Simulation summary

crystal; space group; system; functional; remark; result
NH on clean α-Al2O3(0001); -; not dissociated, surface concentration 0.73E14 cm-2; r2SCAN+rVV10; -; "Bader charge on the adsorbate (net, positive for electron loss) -0.49 e; ΔE_vac on adsorption 0.08 eV; unsigned net spin moment of the adsorbate by Hirshfeld population analysis 0.00 Bohr magnetons"
distorted form of the adsorbate-free c-TaN(100) surface; -; "O atom (bonded to C, and to Ta of the surface; accepting an H bond from O) of intact adsorbed hexafluoroacetylacetone (enol), adsorbate coverage of 0.65 per nm²"; r2SCAN ΔSCF on r2SCAN+rVV10 geometries; "not checked against measurements; the thin slab distorts; the surface is metastable, as it has a lower form; the slab is probably too thin, so it may be 0.4 eV off"; "core-level O 1s binding-energy shift (relative to O bonded to C in gaseous Hhfac, after adding the adsorbate-free surface's work function) -3.62 eV; initial-state part of the O 1s shift (relative to O bonded to C in gaseous Hhfac, after adding the adsorbate-free surface's work function) -1.26 eV; final-state (screening) part of the O 1s shift (relative to O bonded to C in gaseous Hhfac, after adding the adsorbate-free surface's work function) -2.36 eV"
ZnO; -; V_O-V_O complex, charge +1, spin 1/2, about C1 symmetry, nucleus: O with 4 Zn at 1.95 to 1.99 Å, 1.95 Å from the atom with the most spin; HSE06 hybrid DFT; this charge is never the stable one; "¹⁷O HFC principal value A_ii (lowest in magnitude) -12.5 MHz; ¹⁷O HFC principal value A_ii (second largest in magnitude) -12.6 MHz; largest-magnitude principal value of the ¹⁷O hyperfine tensor -23.9 MHz; core contribution to the ¹⁷O Fermi contact term 2.86 MHz"
amorphous oxide of Ga and Zn in the atomic ratio 1:5; -; "O atom (bonded to 4 Zn; 3.03 Å from the defect) at an O vacancy (charge 0; the missing O was bonded to 4 Zn; nearest metals Zn at 1.4 Å, Zn at 1.9 Å, Zn at 1.9 Å, Ga at 3.3 Å and Zn at 3.5 Å)"; r2SCAN meta-GGA; "such values missed their lab check; a learned potential made the glass"; "oxygen-17 quadrupolar coupling C_Q -1.61 MHz; quadrupolar asymmetry parameter η_Q 0.62"
freestanding ZrO2 membrane with (011) faces and 8 cation layers, derived from the monoclinic P21/c polymorph; -; adsorbate: O as peroxide, atoms added per face per cell: 1, cell area: 38 Å²; r2SCAN+rVV10; not checked against measurements; "avg. cation Bader charge, cation layer no. 1 from surface, avg. of both faces 2.61 e; avg. cation Bader charge, cation layer no. 2 from surface, avg. of both faces 2.66 e; avg. cation Bader charge, cation layer no. 3 from surface, avg. of both faces 2.68 e; avg. cation Bader charge, cation layer no. 4 from surface, avg. of both faces 2.67 e"
amorphous Si3N4 with surface densities of 4.3 NH2 and 4.3 NH per nm²; -; "bis(ethylcyclopentadienyl)ruthenium adsorbed on a full inhibitor layer of butyltrihydroxysilane (bound by Si(nBu)(OH)3 + NH2* → SiC4H11O3* + NH3; 3.4 per nm²), 1.16 nm² periodic slab, gas held at 10 Pa"; transition-state theory on optB88-vdW//r2SCAN+rVV10; "not checked against measurements; one patch of a glass that a learned potential made; the slab has a lower form; with estimated vibrations"; log10 of the equilibrium fractional coverage by the intact molecule at 250 °C, ignoring reactions -3.2
monoclinic HfO2; -; S_O defect, threefold O site, neutral, S relaxed off the site; HSE06 hybrid DFT; -; "minimum sulfur–oxygen separation within the combined coordination environment of S and its starting site 2.68 Å; longitudinal spring constant between sulfur and its nearest oxygen atom among the neighbors of its relaxed and initial positions 4.4 eV/Å²; d(S–O) for the 2nd closest O neighboring S or its starting site 2.82 Å; k_stretch(S–O) for the 2nd nearest O neighbouring S or its starting site 3.2 eV/Å²"
amorphous Ga2O3; -; "O atom (neighbours Ga at 1.79 Å (which has 3 O), Ga at 1.90 Å (5 O), Ga at 2.21 Å (5 O); 2.64 Å from the defect) at an O vacancy holding one H (charge 0; as H on metal; the missing O was bonded to 3 Ga; nearest metals Ga at 1.1 Å, Ga at 1.8 Å, Ga at 3.0 Å, Ga at 3.5 Å and Ga at 3.7 Å)"; HSE06 on r2SCAN geometries; "not checked against measurements; a learned potential made the glass; this form is never the stable one in HSE06"; "one-third of the trace of the ¹⁷O hyperfine tensor -32.1 MHz; principal ¹⁷O HFCC (smallest in magnitude) -14.6 MHz; ¹⁷O HFC tensor principal value of intermediate magnitude -15.3 MHz; largest-magnitude principal value of the ¹⁷O hyperfine tensor -66.3 MHz"
formation of AlH3* and N(CH3)3* from AlH3(N(CH3)3)* on the (111)-oriented Cu surface; -; -; RPBE//rev-vdW-DF2; it probably has a faster way to split; "activation barrier relative to the adsorbed reactant 0.62 eV; TS energy vs. gas-phase reactant 0.08 eV"
TaSi2; No. 180; 0.2 at.% Si-rich; PBEsol + transition-state theory with r2SCAN vibrations; "the same calculation in r2SCAN missed its lab check on diffusion in compounds; a lower path may exist"; "activation energy for net-transport (non-tracer) diffusion of Si along the c axis at 300 °C 3.68 eV; log₁₀(D_c / cm² s⁻¹) for net Si transport at 100 °C (non-tracer) -50.6; log₁₀(D_c / cm² s⁻¹) for net Si transport at 300 °C (non-tracer) -33.3; log₁₀(D_c / cm² s⁻¹) for net Si transport at 400 °C (non-tracer) -28.4"
amorphous oxide of Ga and Zn in the atomic ratio 5:1; -; "O atom (bonded to 2 Ga and 1 Zn; 3.81 Å from the defect) at interstitial H (charge -1; as a hydroxyl; nearest metals Ga at 2.6 Å, Zn at 2.7 Å, Ga at 3.1 Å, Ga at 3.2 Å and Ga at 3.3 Å)"; r2SCAN meta-GGA; "not checked against measurements; a learned potential made the glass; metals trap two of the electrons, and in HSE06 such forms are almost never as stable as charge +1; includes a lasting rearrangement of the glass; without the cell's charged background, about 0.2 eV higher per unit of positive charge; with the core hole its sign may differ"; "ΔE_B(O 1s, initial state) with respect to the pristine-film O average -0.21 eV; initial-state chemical shift of the O 1s XPS binding energy from the same atom's defect-free value -0.10 eV"
Sr-doped wurtzite ZnO with Sr on 4.17% of cation sites; -; zero stress, single Zn46Sr2O48 SQS, lowest-energy unconstrained switching path found, 48 f.u. reversed; r2SCAN+rVV10; not checked against measurements; energy barrier for polarization reversal 59.2 meV per formula unit
an adlayer of atomic Al on W(110); -; 1.14 nm² cell; RPBE//rev-vdW-DF2; not checked against measurements; "adlayer formation energy per adsorbate at 0.9/nm², with bulk Al as the reference state -0.45 eV; adlayer formation energy per adsorbate at 8.8/nm², with bulk Al as the reference state -0.85 eV; adlayer formation energy per adsorbate at 10.5/nm², with bulk Al as the reference state -0.87 eV; adlayer formation energy per adsorbate at 12.3/nm², with bulk Al as the reference state -0.82 eV; adlayer formation energy per adsorbate at 14.1/nm², with bulk Al as the reference state -0.78 eV"
gas-phase dissociative electron attachment e⁻ + SiEt(NMe2)2 → SiEt(NMe2) + NMe2⁻; -; -; PBE0-D3(BJ)//ωB97X-D3(BJ); not checked against measurements; thermodynamic threshold (T = 0 K) 1.89 eV
a Si dangling bond (backed by three C) near the interface of Al2O3 on 4H-SiC(0001); -; 0.9 Å into the 4H-SiC from interface 1, the Si face, (0001), of 4H-SiC against Al2O3, total charge 0, reaction: Si• + H2 → Si-H + H; r2SCAN meta-GGA; "one path at one site in one model; the end was held apart, and is no minimum; the H2 is bound to the site; the same calculation in HSE06 missed its lab check"; final-state energy on the reaction path, measured from the unreacted neutral dangling bond and isolated H2 1.10 eV
gaseous SiF2Br2; -; name: dibromodifluorosilane; ωB97X-D3(BJ); -; "centre-to-ligand Si–F distance 1.577 Å; centre-to-ligand Si–Br distance 2.167 Å; θ_Br-Si-Br 112 °; Br–Si–F interatomic angle 109 °; θ_F-Si-F 108 °"